- InPS2Se2 (space group C2, No. 5), (1 0 0) surface plane, film thickness 14.7 Å: DFT-r2SCAN (remark: doubtful: it includes the strain energy of another functional's geometry) surface energy 0.35 J/m²
- Ir2Ba2BGe2 (space group C2/m, No. 12), (0 1 0) surface plane, film thickness 4.3 Å: DFT-HSE06 (remark: doubtful: it includes the strain energy of another functional's geometry) surface energy 1.04 J/m²
- NbTaHf2Ge2 (space group Immm, No. 71), (1 0 0) surface plane, film thickness 5.7 Å: r2SCAN+SOC (remark: doubtful: it includes the strain energy of another functional's geometry) surface energy 2.45 J/m²
- NiPd2 (space group Immm, No. 71), (0 1 0) surface plane, film thickness 9.2 Å: HISS (remark: doubtful: it includes the strain energy of another functional's geometry) surface energy 1.22 J/m²
- CrCa2SbO6 (space group P21/c, No. 14), (0 1 0) surface plane, film thickness 11.0 Å: DFT-PBEsol surface energy 1.06 J/m²
- Ti2CO (space group I41/amd, No. 141), (1 1 0) surface plane, film thickness 9.0 Å: MACE-MPA-0 (machine-learned potential) surface energy 2.82 J/m²
- CoCaF4 (space group I41/a, No. 88), (0 0 1) surface plane, film thickness 5.5 Å: DFT-HSE06 surface energy 0.46 J/m²
- Ag2W5 (space group C2/m, No. 12), (1 1 0) surface plane, film thickness 8.7 Å: r2SCAN+SOC (remark: doubtful: it includes the strain energy of another functional's geometry) surface energy 2.82 J/m²
- Au2Ni (space group I4/mmm, No. 139), (1 1 0) surface plane, film thickness 6.0 Å: DFT (LDA) (remark: doubtful: it includes the strain energy of another functional's geometry) surface energy 2.10 J/m²
- NpNaCO5 (space group Pmn21, No. 31), (1 0 0) surface plane, film thickness 12.2 Å: MACE-MPA-0 (machine-learned potential) surface energy 0.81 J/m²
- Al4Cu2Ni3Pt (space group P3m1, No. 156), (11-20) surface plane, film thickness 8.0 Å: DFT-PBEsol surface energy 1.70 J/m²
- BaZnSe2 (space group P42/m), (101) surface, 12.8 Å film: DFT-r2SCAN surface energy 0.33 J/m²
- InRuLa3 (space group P63/mmc, No. 194), (10-10) surface plane, film thickness 19.5 Å: DFT-r2SCAN surface energy 0.65 J/m²
- NiRhP (space group P4/nmm, No. 129), (1 0 0) surface plane, film thickness 3.5 Å: BEEF-vdW surface energy 1.58 J/m²
- Sn2Ta (space group I4/mcm, No. 140), (1 0 1) surface plane, film thickness 4.3 Å: MS-PBEl (remark: doubtful: it includes the strain energy of another functional's geometry) surface energy 1.04 J/m²
- Zr2ZnIn (space group I4/mmm), (100) surface, 6.5 Å film: DFT (LDA) (remark: doubtful: it includes the strain energy of another functional's geometry) surface energy 1.69 J/m²
- MoZr2N3 (space group C2/m, No. 12), (1 0 0) surface plane, film thickness 17.1 Å: DFT-HSE06 (remark: doubtful: it includes the strain energy of another functional's geometry) surface energy 2.56 J/m²
- Zr2AuAg (space group P4/mmm), (110) surface, 4.3 Å film: WC (remark: doubtful: it includes the strain energy of another functional's geometry) surface energy 1.71 J/m²
- Ru2V3 (space group P4/mmm, No. 123), (1 1 0) surface plane, film thickness 4.2 Å: DFT-r2SCAN surface energy 2.69 J/m²
- Ti5Ru4Al (space group P4/mmm), (101) surface, 12.0 Å film: DFT-PBEsol surface energy 2.84 J/m²
- LaZnAl (space group C2/m), (110) surface, 7.9 Å film: r2SCAN+SOC (remark: doubtful: it includes the strain energy of another functional's geometry) surface energy 1.37 J/m²
- In2Mg6N (space group Fm-3m, No. 225), (1 1 1) surface plane, film thickness 20.4 Å: HSEsol (remark: doubtful: it includes the strain energy of another functional's geometry) surface energy 0.65 J/m²
- IrCo7Ni2 (space group C2/m), (110) surface, 9.8 Å film: DFT-PBEsol surface energy 2.97 J/m²
- Ga2In2AsSb3 (space group P3m1, No. 156), (11-20) surface plane, film thickness 8.8 Å: MACE-MPA-0 (machine-learned potential) surface energy 0.30 J/m²
- Cu2Ag3 (space group P4mm, No. 99), (1 1 0) surface plane, film thickness 4.0 Å: EAM (force field) surface energy 1.07 J/m²
- K6O2Se (space group P-31m, No. 162), (11-20) surface plane, film thickness 6.9 Å: r2SCAN+D3(BJ)-ATM surface energy 0.31 J/m²
- SnSr2 (space group Pnma, No. 62), (0 0 1) surface plane, film thickness 10.0 Å: DFT-PBEsol surface energy 0.58 J/m²
- Ga4Cu2NiSr (space group R-3m, No. 166), (10-10) surface plane, film thickness 4.7 Å: HSE03 (remark: doubtful: it includes the strain energy of another functional's geometry) surface energy 0.94 J/m²
- Pb3MgS3Se (space group Cm, No. 8), (0 1 0) surface plane, film thickness 10.2 Å: r2SCAN+rVV10 surface energy 0.60 J/m²
- Y3AsS2 (space group Immm, No. 71), (1 0 0) surface plane, film thickness 3.9 Å: HSEsol (remark: doubtful: it includes the strain energy of another functional's geometry) surface energy 1.25 J/m²
- Ni3Mg2As (space group P63/mmc, No. 194), (10-10) surface plane, film thickness 4.3 Å: PET-OMat-S (machine-learned potential) surface energy 1.45 J/m²
- Cs2KIrF6 (space group Fm-3m), (110) surface, 12.8 Å film: WC (remark: doubtful: it includes the strain energy of another functional's geometry) surface energy 0.31 J/m²